Calculated properties

## AuNi2Sn4 [R-3m], (10-11) surface, slab thickness = 7.2 Å
HSE06 results
calculated energy band gap: 0.00 eV

## GeMnSc [I4/mmm], (001) surface, slab thickness = 13.4 Å
LDA results
net magnetization: 0.44 μB/atom